First-principles data

With r2SCAN meta-GGA, we obtain for Rh2ZnIn (P4/mmm) a states at the Fermi level per eV per atom of its element (Rh 4d) of 0.49, a states at the Fermi level per eV per atom of its element (Zn 3d) of 0.011, a states at the Fermi level per eV per atom of its element (In 5s) of 0.024 and a states at the Fermi level per eV per atom of its element (In 5p) of 0.13.
Calculations on TbRhIn5 (P4/mmm) with r2SCAN meta-GGA yield a states at the Fermi level per eV per atom of its element (Tb 5d) of 0.39, a states at the Fermi level per eV per atom of its element (Rh 4d) of 0.33, a states at the Fermi level per eV per atom of its element (In 5s) of 0.043 and a states at the Fermi level per eV per atom of its element (In 5p) of 0.20.
With r2SCAN meta-GGA, we obtain for orthorhombic Zn4SrBa (No. 44) a states at the Fermi level per eV per atom of its element (Ba 5d) of 0.88, a states at the Fermi level per eV per atom of its element (Sr 4d) of 0.68 and a states at the Fermi level per eV per atom of its element (Zn 3d) of 0.005.
With r2SCAN meta-GGA, we obtain for orthorhombic RhTaP (No. 62) a states at the Fermi level per eV per atom of its element (Ta 5d) of 0.87, a states at the Fermi level per eV per atom of its element (Rh 4d) of 0.54 and a states at the Fermi level per eV per atom of its element (P 3p) of 0.17.
With r2SCAN meta-GGA, we obtain for Sc2RhCuGa4 (Amm2) a states at the Fermi level per eV per atom of its element (Sc 3d) of 0.69, a states at the Fermi level per eV per atom of its element (Rh 4d) of 0.33, a states at the Fermi level per eV per atom of its element (Cu 3d) of 0.081, a states at the Fermi level per eV per atom of its element (Ga 4s) of 0.025 and a states at the Fermi level per eV per atom of its element (Ga 4p) of 0.24.
Calculations on tetragonal GaRh2LaSb (No. 129) with r2SCAN meta-GGA yield a states at the Fermi level per eV per atom of its element (La 5d) of 1.03, a states at the Fermi level per eV per atom of its element (La 4f) of 0.11, a states at the Fermi level per eV per atom of its element (Rh 4d) of 0.80, a states at the Fermi level per eV per atom of its element (Ga 4s) of 0.039, a states at the Fermi level per eV per atom of its element (Ga 4p) of 0.84 and a states at the Fermi level per eV per atom of its element (Sb 5s) of 0.027.
Calculations on monoclinic AlZn2La2 (No. 12) with r2SCAN meta-GGA yield a states at the Fermi level per eV per atom of its element (La 5d) of 0.90, a states at the Fermi level per eV per atom of its element (La 4f) of 0.093, a states at the Fermi level per eV per atom of its element (Zn 3d) of 0.011 and a states at the Fermi level per eV per atom of its element (Al 3p) of 0.33.
Calculations on hexagonal Al5Fe2 (No. 194) with r2SCAN meta-GGA yield a states at the Fermi level per eV per atom of its element (Fe 3d) of 0.22 and a states at the Fermi level per eV per atom of its element (Al 3p) of 0.026.
Calculations on hexagonal FeMn3Nb2 (No. 194) with r2SCAN meta-GGA yield a states at the Fermi level per eV per atom of its element (Nb 4d) of 0.73, a states at the Fermi level per eV per atom of its element (Mn 3d) of 0.61 and a states at the Fermi level per eV per atom of its element (Fe 3d) of 0.71.
With r2SCAN meta-GGA, we obtain for monoclinic Zn3Au2Pd2 (No. 12) a states at the Fermi level per eV per atom of its element (Pd 4d) of 0.12, a states at the Fermi level per eV per atom of its element (Au 5d) of 0.046 and a states at the Fermi level per eV per atom of its element (Zn 3d) of 0.005.
Calculations on tetragonal Ga4InAg3Ca2 (No. 115) with r2SCAN meta-GGA yield a states at the Fermi level per eV per atom of its element (Ca 3d) of 0.37, a states at the Fermi level per eV per atom of its element (Ag 4d) of 0.076, a states at the Fermi level per eV per atom of its element (In 5s) of 0.028, a states at the Fermi level per eV per atom of its element (In 5p) of 0.28, a states at the Fermi level per eV per atom of its element (Ga 4s) of 0.050 and a states at the Fermi level per eV per atom of its element (Ga 4p) of 0.55.
Calculations on Cr2Pd4Cu3 (C2/m) with r2SCAN meta-GGA yield a states at the Fermi level per eV per atom of its element (Cr 3d) of 0.85, a states at the Fermi level per eV per atom of its element (Pd 4d) of 0.30 and a states at the Fermi level per eV per atom of its element (Cu 3d) of 0.11.
With r2SCAN meta-GGA, we obtain for monoclinic Au8Ag2Mg (No. 12) a states at the Fermi level per eV per atom of its element (Ag 4d) of 0.046 and a states at the Fermi level per eV per atom of its element (Au 5d) of 0.068.
Calculations on GeNbTe6 (C2/m) with r²SCAN+rVV10 yield a states at the Fermi level per eV per atom of its element (Ge 4s) of 0.097, a states at the Fermi level per eV per atom of its element (Ge 4p) of 0.12, a states at the Fermi level per eV per atom of its element (Nb 4d) of 0.84, a states at the Fermi level per eV per atom of its element (Te 5s) of 0.014 and a states at the Fermi level per eV per atom of its element (Te 5p) of 0.36.
With r2SCAN meta-GGA, we obtain for BaPdPtGe2 (I-4m2) a states at the Fermi level per eV per atom of its element (Ba 5d) of 0.47, a states at the Fermi level per eV per atom of its element (Pd 4d) of 0.33, a states at the Fermi level per eV per atom of its element (Pt 5d) of 0.41, a states at the Fermi level per eV per atom of its element (Ge 4s) of 0.058 and a states at the Fermi level per eV per atom of its element (Ge 4p) of 0.53.
With r2SCAN meta-GGA, we obtain for hexagonal GaInBa (No. 187) a states at the Fermi level per eV per atom of its element (Ba 5d) of 0.53, a states at the Fermi level per eV per atom of its element (In 5s) of 0.006, a states at the Fermi level per eV per atom of its element (In 5p) of 0.45, a states at the Fermi level per eV per atom of its element (Ga 4s) of 0.006 and a states at the Fermi level per eV per atom of its element (Ga 4p) of 0.54.
Calculations on tetragonal RuSrSi (No. 129) with r2SCAN meta-GGA yield a states at the Fermi level per eV per atom of its element (Sr 4d) of 0.22, a states at the Fermi level per eV per atom of its element (Ru 4d) of 0.31 and a states at the Fermi level per eV per atom of its element (Si 3p) of 0.22.
Calculations on La3RuSb (Pnma) with r²SCAN+rVV10 yield a states at the Fermi level per eV per atom of its element (La 5d) of 0.73, a states at the Fermi level per eV per atom of its element (La 4f) of 0.059, a states at the Fermi level per eV per atom of its element (Ru 4d) of 0.18, a states at the Fermi level per eV per atom of its element (Sb 5s) of 0.016 and a states at the Fermi level per eV per atom of its element (Sb 5p) of 0.12.
With r2SCAN meta-GGA, we obtain for monoclinic Cu2Pt8Ni (No. 12) a states at the Fermi level per eV per atom of its element (Ni 3d) of 1.07, a states at the Fermi level per eV per atom of its element (Pt 5d) of 1.02 and a states at the Fermi level per eV per atom of its element (Cu 3d) of 0.36.
Calculations on monoclinic Pt6RhMo (No. 12) with r2SCAN meta-GGA yield a states at the Fermi level per eV per atom of its element (Mo 4d) of 0.83, a states at the Fermi level per eV per atom of its element (Rh 4d) of 1.54 and a states at the Fermi level per eV per atom of its element (Pt 5d) of 0.57.
Calculations on rhombohedral In3Se4 (No. 166) with r²SCAN+rVV10 yield a states at the Fermi level per eV per atom of its element (In 5s) of 0.13, a states at the Fermi level per eV per atom of its element (In 5p) of 0.058 and a states at the Fermi level per eV per atom of its element (Se 4p) of 0.092.
Calculations on tetragonal Ti2Sc2CSb2 (No. 139) with r2SCAN meta-GGA yield a states at the Fermi level per eV per atom of its element (Sc 3d) of 0.80, a states at the Fermi level per eV per atom of its element (Ti 3d) of 0.82, a states at the Fermi level per eV per atom of its element (C 2p) of 0.13, a states at the Fermi level per eV per atom of its element (Sb 5s) of 0.005 and a states at the Fermi level per eV per atom of its element (Sb 5p) of 0.11.
Calculations on trigonal AlGaPt4Y2 (No. 164) with r2SCAN meta-GGA yield a states at the Fermi level per eV per atom of its element (Y 4d) of 0.58, a states at the Fermi level per eV per atom of its element (Pt 5d) of 0.17, a states at the Fermi level per eV per atom of its element (Ga 4s) of 0.047, a states at the Fermi level per eV per atom of its element (Ga 4p) of 0.61 and a states at the Fermi level per eV per atom of its element (Al 3p) of 0.63.
Calculations on hexagonal MnSc2Si3 (No. 194) with r2SCAN meta-GGA yield a states at the Fermi level per eV per atom of its element (Sc 3d) of 0.54, a states at the Fermi level per eV per atom of its element (Mn 3d) of 0.76 and a states at the Fermi level per eV per atom of its element (Si 3p) of 0.11.